Simulation summary

Crystal, Space group, System, Method, Remark, Result
(101) face of alpha-cristobalite SiO2 carrying 4.9 hydroxyls per square nanometre as single silanols, -, "Hf atom (in C13H17HfO4; bonded to O and 6 C, and to 2 O of the surface) of the adsorbed product of the step O-Hf(MeCp)2(OMe)* + O3 → O-Hf(MeCp)(OMe)(MeCpO3)* (earlier: Hf(MeCp)2Me(OMe) binds at O-H and loses Me as CH4), coverage 0.61 per nm²", r²SCAN+rVV10, the product may have lower forms, interatomic distance between bonded Hf and O atoms 2.00 Å; minimum Hf–C bond length 2.29 Å; longest Hf–C bond length 2.53 Å; minimum Hf–O bond distance to the substrate 1.96 Å; max. Hf-O bond length (adsorbate-substrate) 2.68 Å; vertical distance above the highest heavy atom of the adsorbate-free surface 1.6 Å
HfO2 film on the GaN(0001) substrate, -, Hf atom (bonded to 3 O at 1.97 to 2.11 Å and 3 N at 2.24 to 2.31 Å; 0.5 Å into the amorphous HfO2 from the interface at the N face (000-1) of GaN) in a stack, HSE06, one small model of the interface, Hf IAO charge (ground state) 1.49 e
"Tl-doped SiGe (F-43m, 6.25% of Si sites substituted, 1.5×10²¹ cm⁻³)", -, "long-range-ordered alloy, regularly spaced neutral dopants, constrained to the pristine r2SCAN cell, no SO coupling", LAK on r²SCAN geometries, the same calculation in HSE06 missed its lab check, "calculated change in E_g on adding as many holes to the undoped host in jellium 0.030 eV; optical effective mass for the same hole doping modelled by a uniform neutralising background instead of dopants 0.365 m0; unscreened ħω_p (undoped host, same hole concentration in jellium) 2.35 eV"
clean silicon (001) 2×1 surface under an equibiaxial in-plane strain of +1.5%, -, "reaction Sn (second layer) + Si (top layer) → Sn (top layer) + Si (second layer) (direct exchange between the top two layers; the two bonded atoms swap places directly, with no adatom or vacancy to help), 2.44 nm² cell", r²SCAN+rVV10, not checked against measurements; a bare dimer is flat rather than buckled in some state; on this stretched face a flat dimer may be lower, "reaction barrier 1.29 eV; E_b,rev from an intermediate state 1.73 eV"
bare W(100) surface, -, "one impact of a neutral 15 eV He atom, incident along the normal, on a line that passes 0.46 Å from W at the top and 1.80 Å from W 1.5 Å below the top, slab at 0 K, at the moment of the greatest force on the projectile", r²SCAN+rVV10 on r²SCAN geometries, "not checked against measurements; one trajectory, not a mean", potential energy V (zero for the slab at rest with the projectile far away) 12.76 eV
α-aluminium oxide, -, "substitutional Au on the Al site (AuAl), in its lowest form at each charge", HSE06, the supercell may bias an open shell's anisotropy; not checked against measurements, "ΔE_f (q = -1, E_F = E_VBM) at a hydrostatic volume change ΔV/V_0 = -1.5% 331 meV; ΔE_f (q = -1, E_F = E_VBM) at a hydrostatic volume change ΔV/V_0 = +1.5% -323 meV; change in defect formation energy at -2% biaxial strain in the (001) plane for charge state -1, with the Fermi level at the VBM 711 meV; change in defect formation energy at +2% biaxial strain in the (001) plane for charge state -1, with the Fermi level at the VBM -907 meV; change in defect formation energy at -1% strain under uniaxial stress along [100] for charge state -1, most favorable orientation, Fermi level at the VBM 89 meV; change in defect formation energy at +1% strain under uniaxial stress along [100] for charge state -1, most favorable orientation, Fermi level at the VBM -196 meV"
elementary step Ru(OH)* + * → Ru* + OH* on Ru(10-11), -, -, rev-vdW-DF2, this method missed its lab check, activation energy from the adsorbed reactant 0.77 eV
gas-phase dissociative ionization e⁻ + RhMe3 → RhMe2⁺ + CH3 + 2 e⁻, -, -, CCSD(T)//ωB97X-D3(BJ), not checked against measurements; a ground state's spin is unsure, reaction threshold energy from thermochemistry at 0 K 10.54 eV
amorphous In-Ga-Zn oxide (In:Ga:Zn = 2:1:1), -, "O atom (bonded to 2 In and 2 Ga; 2.81 Å from the defect) at an O vacancy holding one H (charge +1; as H on metal; the missing O was bonded to 2 Ga and 1 Zn; nearest metals Ga at 1.8 Å, Zn at 1.9 Å, Ga at 2.6 Å, Ga at 2.7 Å and Ga at 3.7 Å)", r²SCAN, such values missed their lab check; a learned potential made the glass, oxygen-17 quadrupolar coupling C_Q -2.68 MHz; η_Q 0.83
non-crystalline In2O3, -, "O atom (bonded to 4 In; 3.12 Å from the defect) at interstitial H (charge +1; as a hydroxyl; nearest metals In at 2.6 Å, In at 2.6 Å, In at 2.6 Å, In at 3.1 Å and In at 3.5 Å)", r²SCAN, such values missed their lab check; a learned potential made the glass, oxygen-17 quadrupolar coupling C_Q 2.75 MHz; η_Q 0.72
the gas-phase ion-pair formation e⁻ + NbF2Cl2 → NbFCl2⁺ + F⁻ + e⁻, -, -, B2GP-PLYP-D3(BJ)//ωB97X-D3(BJ), not checked against measurements, reaction threshold energy from thermochemistry at 0 K 10.34 eV
gas-phase dissociative ionization e⁻ + FeCp(SiH3)(CO) → FeCp(CO) + SiH3⁺ + 2 e⁻, -, -, B2GP-PLYP-D3(BJ)//ωB97X-D3(BJ), not checked against measurements; spin-contaminated, reaction threshold energy from thermochemistry at 0 K 10.63 eV
the aqueous equilibrium [Pd(NH3)2(H2O)2]²⁺ + NH3 ⇌ [Pd(NH3)3(H2O)]²⁺ + H2O, -, -, DLPNO-CCSD(T)/CBS//B3LYP-D4 plus ωB97M-V/SMD solvation with no outer waters, the same calculation in ωB97M-V/SMD missed its lab check; the method's mean absolute error on like measurements is 9.5 log units, log₁₀ K_bind (25 °C) 11.8
polar orthorhombic (Pca21) Hf0.5Zr0.5O2 with Ce on 25% of the cation sites, -, "stress-free, one quasi-random Hf12Zr12Ce8O64 cell, uniform polarization reversal with oxygen crossing the cation planes, through Pbcm", PBEsol, the same calculation in r2SCAN+rVV10 missed its lab check; real films switch at far lower fields, "E_c (intrinsic, max. path slope, forward) 13.6 MV/cm; intrinsic coercive field from max. dE/dP along the path, backward switching 13.9 MV/cm"
"(2×1) Si(100) with F on every dimer atom, one each", -, "etch step F2(g) → F (on a further Si and a further Si) + F (on a further Si), with the surface's Si-Si parted (the first reaction of F2 near the Si-Si back bond of (*Si)SiF3; once the site has reacted with 2 F2; Ge in place of one of the site's Si neighbours), 1.18 nm² cell", transition-state theory on RPBE//r²SCAN+rVV10, r2SCAN+rVV10 missed its lab check on barriers; another bond may react more easily; the saddle may be that of another motion, "log10 of the rate per vacant site in s⁻¹ for barrier crossing from the gas phase, 1 Torr and 25 °C -2.7; log10 of the rate per vacant site in s⁻¹ for barrier crossing from the gas phase, 1 Torr and 250 °C -0.2; log10 of the rate per vacant site in s⁻¹ for barrier crossing from the gas phase, 1 Torr and 600 °C 1.3"
reaction CH3* → CH2* + H* on Al/Ni-terminated NiAl(110) precovered with 8.5 CH3 per nm², -, 0.94 nm² cell, rev-vdW-DF2, "this method missed its lab check on clean surfaces' barriers; the layer rearranges into a higher form than its reference, and a lower one may exist", "activation energy from the adsorbed reactant 0.88 eV; reverse barrier referenced to the products adsorbed separately 0.58 eV; transition-state energy relative to that on the clean surface, both referenced to the gas phase 0.81 eV"
C2H4 on Ir(211), -, 1.09 nm² cell, r²SCAN+rVV10//rev-vdW-DF2, lies above a mixture of thinner and denser layers in rev-vdW-DF2, mean adsorption energy per adsorbate at 4.6 per nm² (negative values mean binding) -1.86 eV
4H-silicon carbide, -, "substitutional Br on the C site (BrC), 4H polytype, hexagonal (h) C site, charge +3, no free-carrier scattering, 1e20 defects/cm³", PBEsol (partly with r²SCAN force constants) + T-matrix and Boltzmann transport, "the same calculation in r2SCAN missed its lab check on dopants that give free carriers; the defect's scattering is probably a little low; from a small supercell, whose images affect the defect strongly", mean phonon-defect scattering rate at 2 THz (force-constant perturbation only) 0.15 ns⁻¹; mean phonon-defect scattering rate at 3 THz (force-constant perturbation only) 0.82 ns⁻¹; mean phonon-defect scattering rate at 4 THz (force-constant perturbation only) 3.0 ns⁻¹; mean phonon-defect scattering rate at 6 THz (force-constant perturbation only) 46 ns⁻¹; mean phonon-defect scattering rate at 8 THz (force-constant perturbation only) 150 ns⁻¹; mean phonon-defect scattering rate at 12 THz (force-constant perturbation only) 86 ns⁻¹
wurtzite AlN with Lu on 8.33% of the cation sites, -, "(0001) film at -1% biaxial strain, one quasi-random Al44Lu4N48 cell", LDA, not checked against measurements, "longitudinal bulk acoustic wave velocity along the c axis, open circuit 9.39 km/s"
"initially bare wurtzite ZnO(10-10), after replacing 8.9 O per nm² by 2 F each", -, 1.34 nm² cell, HSE06//r²SCAN+rVV10, -, "vacuum-level shift ΔE_vac from the unmodified surface, with the slab-interior potential as reference 1.92 eV"
zinc blende AlN with Yb on 33.3% of the cation sites, -, "stress-free, one quasi-random Al32Yb16N48 cell", PBEsol, not checked against measurements, lattice constant a 4.622 Å
transfer of one hydrogen atom from adsorbed CH3CH2CH2 to the Mo/N-terminated β-Mo2N(001) surface to leave adsorbed CH3CH2CH, -, -, optB88-vdW//rev-vdW-DF2, not checked against measurements, "surface reaction energy ΔE, each adsorbate in its own cell -0.02 eV"
"S–Pb pair (neutral atoms, isolated)", -, "lowest electronic state found, head-on collision, by centre-of-mass energy", scalar-relativistic Hartree-Fock, "not checked against measurements; lacks spin-orbit coupling, which matters here", r_min at 1 eV 1.870 Å; r_min at 3 eV 1.791 Å; r_min at 10 eV 1.626 Å; r_min at 30 eV 1.403 Å; r_min at 100 eV 1.110 Å
one Pd atom on free-standing pristine monolayer 1H-WSe2, -, "where it lands, in a periodic sheet of 81 atoms", r²SCAN+rVV10, -, highest occupied eigenvalue aligned to the electrostatic vacuum potential on the atom's side -5.22 eV; LUMO energy relative to the vacuum level on the atom's side -3.55 eV
third intermediate in the aqueous cleavage of the Si-O bond of Si(NHSiH3)(OSiH3)(OH)-OSiH3 (a cluster model of silicon oxynitride) by water, -, "3 further explicit waters, in pure water, associative path; at this point: adduct", ωB97M-V/SMD//B3LYP-D4, -, Si-O Wiberg bond order (bond to the leaving group) 0.33; q_IAO(central Si) 1.83 e; q_IAO(leaving O) -0.84 e
an isolated pair of neutral Ar and Ca atoms, -, "lowest electronic state found, relative to the separate atoms", scalar-relativistic CCSD(T), not checked against measurements, V(r = 3 Å) 0.274 eV; V(r = 3.25 Å) 0.172 eV; V(r = 3.5 Å) 0.103 eV; V(r = 3.75 Å) 0.057 eV; V(r = 4 Å) 0.027 eV
the gas-phase reaction HMe-amd → CH3NC(CH3)NH + CH3, -, "HMe-amd: N,N'-dimethylacetamidine", r²SCAN-D4//PBE0-D3(BJ), not checked against measurements, molar enthalpy of reaction at 298 K 297.1 kJ mol⁻¹
bare Au(111) surface, -, "recoil ejection of Au from the surface, kick along the outward normal to the Au atom, which has 9 Au-Au bonds to the surface and is outermost, 0.87 nm² cell at 0 K, one trajectory after a recoil of 4.587 eV", r²SCAN molecular dynamics, -, perpendicular kinetic energy E_⊥ of Au at 252.41 fs 0.52 eV; perpendicular kinetic energy E_⊥ of Au at 330.41 fs 0.33 eV
gas-phase dissociative ionization e⁻ + HfEtCl2 → HfEtCl⁺ (rearranged) + Cl + 2 e⁻, -, -, ωB97M-V//ωB97X-D3(BJ), not checked against measurements, reaction threshold energy from thermochemistry at 0 K 11.81 eV
an isolated pair of neutral Mn and Sb atoms, -, "lowest electronic state found, relative to the separate atoms", scalar-relativistic MP2, not checked against measurements, V(r = 0.8 Å) 391.0 eV; V(r = 0.9 Å) 254.1 eV; V(r = 1 Å) 167.5 eV; V(r = 1.1 Å) 107.8 eV; V(r = 1.2 Å) 68.87 eV; V(r = 1.3 Å) 46.77 eV
monoclinic hafnium dioxide, P21/c, "Sn–H complex (Sn(Hf)–H(i)), charge -1", r²SCAN, "such values missed their lab check, which had only other elements; the frozen core may make Hf's shifts 10 to 20% too large", initial-state Hf 4f core-level binding energy shift relative to the pristine crystal for an atom 2.0 Å from the defect center -0.31 eV; initial-state Hf 4f core-level binding energy shift relative to the pristine crystal for an atom 2.1 Å from the defect center -0.23 eV; initial-state Hf 4f core-level binding energy shift relative to the pristine crystal for an atom 3.8 Å from the defect center -0.31 eV; initial-state Hf 4f core-level binding energy shift relative to the pristine crystal for an atom 4.2 Å from the defect center -0.46 eV
cobalt disilicide, Fm-3m, substitutional Ir on the Si site (IrSi), RPBE + defect scattering theory, not checked against measurements, specific residual resistivity (dilute limit) 26.6 μΩ cm per at.%